Simulation summary

According to WC, aluminum substituting for silicon in tetragonal Mg3Si2 [P4/mbm] (substituted fraction x = 1/16) has a mean density of states in a window of roughly ±0.4 eV centred on EF of 0.276 states/eV per atom. According to DFT (r2SCAN), triclinic Sr9LaPd4In2 [P1] (near configuration) has a mean density of states in a window of roughly ±0.4 eV centred on EF of 0.590 states/eV per atom. At the DFT (PBEsol) level, a neutral indium monovacancy in cubic Sc6In2N [Fm-3m] (36 atoms/cell) shows a mean density of states in a window of roughly ±0.4 eV centred on EF of 0.929 states/eV per atom. According to PBEsol+U, O substituting for N (site 1 of 2) in Mn4ZnN3 [P63/mmc] (16.7% O) has a mean density of states in a window of roughly ±0.4 eV centred on EF of 0.346 states/eV per atom, a spin polarization ratio near the Fermi energy of 42.72 %, a net spin magnetization integrated over the cell of 32.89 μB and a largest local spin magnetic moment μ_spin of 4.320 μB. According to DFT (r2SCAN), a neutral calcium antisite on the arsenic site (9-fold site) in hexagonal CaMn6As4 [P-6m2] (33 atoms/cell) (remark: not the ground state) has a mean density of states in a window of roughly ±0.4 eV centred on EF of 0.605 states/eV per atom, a spin polarization ratio near the Fermi energy of -25.10 %, a net spin magnetization integrated over the cell of 59.22 μB and a largest local spin magnetic moment μ_spin of 3.666 μB. According to DFT-LDA, O substituting for C (site 3 of 7) in V2Ta3Nb2C7 [R3m] (14.3% O) has a mean density of states in a window of roughly ±0.4 eV centred on EF of 0.486 states/eV per atom. According to vdW-DF-cx, chlorine substituting for carbon in Mo2GaC MAX phase (substituted fraction x = 1/8) has a mean density of states in a window of roughly ±0.4 eV centred on EF of 0.570 states/eV per atom. At the DFT (PBEsol) level, a neutral platinum monovacancy (13-fold site) in hexagonal SrPt4B [P6/mmm] (36 atoms/cell) shows a mean density of states in a window of roughly ±0.4 eV centred on EF of 0.477 states/eV per atom. According to r²SCAN+SOC, niobium substituting for tantalum in rhombohedral Ti3TaC2N2 [R-3m] (substituted fraction x = 1/4) has a mean density of states in a window of roughly ±0.4 eV centred on EF of 0.363 states/eV per atom. At the hybrid DFT (HSE06) level, a neutral Y vacancy (site 1 of 3) in Y5Zr3N8 [R-3m] (32-atom cell) shows a mean density of states in a window of roughly ±0.4 eV centred on EF of 0.119 states/eV per atom. According to r²SCAN+SOC, a neutral indium monovacancy (12-fold site) in orthorhombic IrIn3 [Cmcm] (24 atoms/cell) has a mean density of states in a window of roughly ±0.4 eV centred on EF of 0.413 states/eV per atom. According to optPBE-vdW, rhenium substituting for palladium in L12 FePd3 (substituted fraction x = 1/24) (remark: doubtful) has a mean density of states in a window of roughly ±0.4 eV centred on EF of 1.056 states/eV per atom, a spin polarization ratio near the Fermi energy of -46.37 %, a net spin magnetization integrated over the cell of 29.89 μB and a largest local spin magnetic moment μ_spin of 3.163 μB. According to MGGAC, Mo substituting for V in VW [Pm-3m] (1 in 16) has a mean density of states in a window of roughly ±0.4 eV centred on EF of 0.837 states/eV per atom. At the DFT (r2SCAN) level, Bi substituting for Zr (8-fold site) in Mn5Si3-type Zr5Si3 [P63/mcm] (5% Bi) shows a mean density of states in a window of roughly ±0.4 eV centred on EF of 0.528 states/eV per atom. At the vdW-DF level, manganese substituting for iridium in trigonal IrCoCu2Al6 [P3m1] (substituted fraction x = 1/4) shows a mean density of states in a window of roughly ±0.4 eV centred on EF of 0.367 states/eV per atom. At the WC level, trigonal Pt2ZnGa2 [P-3m1] shows a mean density of states in a window of roughly ±0.4 eV centred on EF of 0.309 states/eV per atom. According to r²SCAN+D3(BJ), a neutral hafnium monovacancy (site 2 of 4) in trigonal Hf4SSe6Te [P3m1] (36 atoms/cell) has a mean density of states in a window of roughly ±0.4 eV centred on EF of 0.239 states/eV per atom. According to DFT (PBEsol), Ru substituting for Ir (site 1 of 3) in La2Ir4InGa3 [P-4m2] (5% Ru) has a mean density of states in a window of roughly ±0.4 eV centred on EF of 0.489 states/eV per atom. At the DFT (PBEsol) level, hexagonal Ti2MoC2Si [P-6m2] shows a mean density of states in a window of roughly ±0.4 eV centred on EF of 0.421 states/eV per atom. At the DFT (r2SCAN) level, Co substituting for Fe in L12 Fe3Ga [Pm-3m] (1 in 24) shows a mean density of states in a window of roughly ±0.4 eV centred on EF of 0.440 states/eV per atom, a spin polarization ratio near the Fermi energy of -37.61 %, a net spin magnetization integrated over the cell of 57.5 μB and a largest local spin magnetic moment μ_spin of 2.618 μB. According to DFT (PBEsol), a neutral Co vacancy (next to 11 Co and 1 Pd) in Co8Pd [I4/mmm] (27-atom cell) has a mean density of states in a window of roughly ±0.4 eV centred on EF of 1.101 states/eV per atom, a spin polarization ratio near the Fermi energy of -62.80 %, a net spin magnetization integrated over the cell of 39.2 μB and a largest local spin magnetic moment μ_spin of 1.778 μB. According to rVV10, cobalt substituting for titanium in D019 Ti3In [P6_3/mmc] (substituted fraction x = 1/18) has a mean density of states in a window of roughly ±0.4 eV centred on EF of 1.258 states/eV per atom, a spin polarization ratio near the Fermi energy of 0.31 %, a net spin magnetization integrated over the cell of 2.171 μB and a largest local spin magnetic moment μ_spin of 1.279 μB. At the DFT (PBEsol) level, a neutral niobium monovacancy in orthorhombic NbSiC2 [Pmn2_1] (32 atoms/cell) shows a mean density of states in a window of roughly ±0.4 eV centred on EF of 0.281 states/eV per atom. At the hybrid DFT (HSE06) level, Zn substituting for Al in purple plague (AuAl2) [Fm-3m] (1 in 16) shows a mean density of states in a window of roughly ±0.4 eV centred on EF of 0.261 states/eV per atom. At the HISS level, a neutral platinum monovacancy (next to 2 Ir and 10 Pt) in cubic IrPt7 [Fm-3m] (32 atoms/cell) shows a mean density of states in a window of roughly ±0.4 eV centred on EF of 0.969 states/eV per atom. According to DFT (r2SCAN), orthorhombic Ag10Au2AlSn3 [Pmm2] (near configuration) has a mean density of states in a window of roughly ±0.4 eV centred on EF of 0.269 states/eV per atom and a pairwise interaction energy ΔE_int (positive = repulsive) of 0.111 eV. At the hybrid DFT (HSE06) level, a neutral Hf vacancy (site 2 of 4) in Hf4NbCN4 [R3m] (30-atom cell) shows a mean density of states in a window of roughly ±0.4 eV centred on EF of 0.147 states/eV per atom. According to r²SCAN+SOC, monoclinic HfPt4In [P2_1/m] has a mean density of states in a window of roughly ±0.4 eV centred on EF of 0.354 states/eV per atom. According to vdW-DF-C09, a neutral titanium monovacancy in tetragonal BaTiRhP2 [I-4m2] (25 atoms/cell) has a mean density of states in a window of roughly ±0.4 eV centred on EF of 0.586 states/eV per atom. At the HSEsol level, As substituting for Co (12-fold site) in Co2Al5 [P63/mmc] (1 in 8) shows a mean density of states in a window of roughly ±0.4 eV centred on EF of 0.206 states/eV per atom. According to hybrid DFT (HSE06), cubic ordered Mg0.5Cd1.5Ge [Pn-3m] has a mean density of states in a window of roughly ±0.4 eV centred on EF of 0.134 states/eV per atom. At the r²SCAN+SOC level, phosphorus substituting for sulfur (3-fold site) in Chevrel-phase SrMo6S8 (substituted fraction x = 1/16) shows a mean density of states in a window of roughly ±0.4 eV centred on EF of 0.473 states/eV per atom.